Calculated properties

Crystal & Symmetry & System & Method & Remark & Result \\
\hline
Ir$_4$Zn$_3$Si & I4/mmm & neutral Ir-on-Zn antisite defect ($\mathrm{Ir_{Zn}}$) (14-fold site), supercell of 32 atoms & r2SCAN & - & DOS within ~0.4 eV of E$_F$ 0.304 states/eV per atom \\
Ca$_8$Y & I4/mmm & neutral interstitial O atom ($\mathrm{O_{i}}$), supercell of 27 atoms & HSE06 & - & DOS within ~0.4 eV of E$_F$ 0.854 states/eV per atom \\
TiNbMo2 & Fm-3m & - & SG4 & - & DOS within ~0.4 eV of E$_F$ 1.188 states/eV per atom \\
La4Te7 & Cmm2 & Se substituting for Te (5-fold site), 1 in 21 & PBEsol & - & DOS within ~0.4 eV of E$_F$ 0.159 states/eV per atom \\
Sc$_2$FeCo$_3$ & R$\bar{3}$m & - & r2SCAN+rVV10 & - & DOS within ~0.4 eV of E$_F$ 0.689 states/eV per atom; spin polarization near E$_F$ -43.59 %; largest local spin magnetic moment μ$_{spin}$ 2.597 μB \\
BaCaBi & P4/nmm & - & LDA & - & DOS within ~0.4 eV of E$_F$ 1.178 states/eV per atom \\
Ti5Se4 & I4/m & Li substituting for Ti (12-fold site), 1 in 15 & PBEsol & - & DOS within ~0.4 eV of E$_F$ 0.710 states/eV per atom \\
TiMoCu & P4/nmm & Hf substituting for Ti, 1 in 8 & PBEsol & - & DOS within ~0.4 eV of E$_F$ 0.564 states/eV per atom \\
YbMn$_2$Ge$_2$ & I4/mmm & neutral Ge monovacancy ($\mathrm{V_{Ge}}$), supercell of 25 atoms & r2SCAN & 4f moments left out & DOS within ~0.4 eV of E$_F$ 0.585 states/eV per atom; spin polarization near E$_F$ -21.96 %; net spin magnetic moment per cell 27.51 μB; largest local spin magnetic moment μ$_{spin}$ 3.266 μB \\
D022 VAl$_3$ & - & Mn-on-Al substitution ($\mathrm{Mn_{Al}}$) (site 2 of 2), site fraction 1/27 & r2SCAN & - & DOS within ~0.4 eV of E$_F$ 0.305 states/eV per atom; spin polarization near E$_F$ 15.80 %; net spin magnetic moment per cell 3.777 μB; largest local spin magnetic moment μ$_{spin}$ 3.622 μB \\
Zr$_2$Zn$_3$ & P4/mbm & neutral Zr self-interstitial ($\mathrm{Zr_{i}}$), supercell of 30 atoms & HISS & - & DOS within ~0.4 eV of E$_F$ 0.470 states/eV per atom \\
Zr$_2$TaRh & P4/mmm & W-on-Ta substitution ($\mathrm{W_{Ta}}$), site fraction 1/8 & r2SCAN+SOC & - & DOS within ~0.4 eV of E$_F$ 0.781 states/eV per atom \\
SrScSb & P4/nmm & neutral Sr monovacancy ($\mathrm{V_{Sr}}$), supercell of 24 atoms & optB88-vdW & - & DOS within ~0.4 eV of E$_F$ 1.115 states/eV per atom \\
La2AlSi & Pmc21 & - & r2SCAN+SOC & - & DOS within ~0.4 eV of E$_F$ 0.830 states/eV per atom \\
MgZnGa$_6$ & P4/mmm & Si-on-Ga substitution ($\mathrm{Si_{Ga}}$) (next to 8 Ga, 2 Mg and 2 Zn), site fraction 1/24 & r2SCAN & - & DOS within ~0.4 eV of E$_F$ 0.338 states/eV per atom \\
Sc$_2$SbS & R$\bar{3}$m & - & r2SCAN & - & DOS within ~0.4 eV of E$_F$ 0.441 states/eV per atom \\
FeAg$_2$ZnO$_4$ & P2/m & neutral Ag monovacancy ($\mathrm{V_{Ag}}$) (site 1 of 2), supercell of 32 atoms & r2SCAN+rVV10 & - & DOS within ~0.4 eV of E$_F$ 0.215 states/eV per atom; spin polarization near E$_F$ 48.01 %; net spin magnetic moment per cell 15.01 μB; largest local spin magnetic moment μ$_{spin}$ 3.165 μB \\
ReVMo₂S₈ & Cm, no. 8 & Sb substituting for S (Sb_S) (site 6 of 8), 1 of 16 replaced & r2SCAN+rVV10 & - & DOS within ~0.4 eV of E$_F$ 0.262 states/eV per atom \\
Chevrel-phase SrMo$_6$Se$_8$ & - & W-on-Mo substitution ($\mathrm{W_{Mo}}$), site fraction 1/12 & mBEEF & - & DOS within ~0.4 eV of E$_F$ 0.384 states/eV per atom \\
CdHg$_3$S$_4$ & Pm$\bar{3}$m & - & mTASK & - & DOS within ~0.4 eV of E$_F$ 0.275 states/eV per atom \\
TiTa$_5$Al$_2$C$_4$ & P$\bar{3}$m1 & - & HSE06 & - & DOS within ~0.4 eV of E$_F$ 0.187 states/eV per atom; shear modulus (VRH average) 164.7 GPa; VRH-averaged elastic modulus E 400.4 GPa; elastic constant C$_{11}$ 457.5 GPa; elastic constant C$_{12}$ 127.1 GPa; elastic constant C$_{13}$ 138.0 GPa \\
φ-AgIn$_2$ & - & As-on-In substitution ($\mathrm{As_{In}}$), site fraction 1/16 & HSEsol & - & DOS within ~0.4 eV of E$_F$ 0.304 states/eV per atom \\
cubic TaC & - & Si-on-C substitution ($\mathrm{Si_{C}}$), site fraction 1/27 & PBEsol & - & DOS within ~0.4 eV of E$_F$ 0.313 states/eV per atom \\
Zr$_4$MoIn$_3$ & P4/mmm & neutral In monovacancy ($\mathrm{V_{In}}$) (12-fold site), supercell of 32 atoms & LDA & - & DOS within ~0.4 eV of E$_F$ 0.674 states/eV per atom \\
Y$_2$Co$_{12}$P$_7$ & P$\bar{6}$ & Se-on-P substitution ($\mathrm{Se_{P}}$) (site 1 of 3), site fraction 1/14 & LDA & doubtful: the cells may differ in a second way, such as a distortion that only some of them made, so their differences needn't come from the stated change & DOS within ~0.4 eV of E$_F$ 0.781 states/eV per atom; spin polarization near E$_F$ -4.25 %; net spin magnetic moment per cell 7.473 μB; largest local spin magnetic moment μ$_{spin}$ 0.547 μB \\
Au5GaSn4 & P1 & In substituting for Sn (site 2 of 4), 1 in 12 & r2SCAN+SOC & - & DOS within ~0.4 eV of E$_F$ 0.371 states/eV per atom \\
TiPt4Se5Te5 & P3m1 & - & rVV10 & - & DOS within ~0.4 eV of E$_F$ 0.457 states/eV per atom; spin polarization near E$_F$ 8.72 %; largest local spin magnetic moment μ$_{spin}$ 0.197 μB \\
Sc$_3$AsTe & P2$_1$/m & La-on-Sc substitution ($\mathrm{La_{Sc}}$) (12-fold site), site fraction 1/18 & PBEsol & - & DOS within ~0.4 eV of E$_F$ 0.848 states/eV per atom \\
Pt2Ni3 & R-3m & - & LDA & - & DOS within ~0.4 eV of E$_F$ 1.562 states/eV per atom; spin polarization near E$_F$ -47.63 %; largest local spin magnetic moment μ$_{spin}$ 0.696 μB \\
AuCu6Ga & P-6m2 & neutral Cu vacancy (site 1 of 2), 24-atom cell & PBEsol & - & DOS within ~0.4 eV of E$_F$ 0.294 states/eV per atom \\
Hf$_2$TiV$_2$Se$_{10}$ & P$\bar{3}$m1 & neutral Ti-on-Hf antisite defect ($\mathrm{Ti_{Hf}}$), supercell of 45 atoms & HSE06+D3(BJ) & - & DOS within ~0.4 eV of E$_F$ 0.227 states/eV per atom; spin polarization near E$_F$ 77.04 %; net spin magnetic moment per cell 6.003 μB; largest local spin magnetic moment μ$_{spin}$ 1.405 μB \\
Sc$_3$In$_2$Al & P4/mmm & Ge-on-In substitution ($\mathrm{Ge_{In}}$), site fraction 1/8 & HSE06 & - & DOS within ~0.4 eV of E$_F$ 0.599 states/eV per atom \\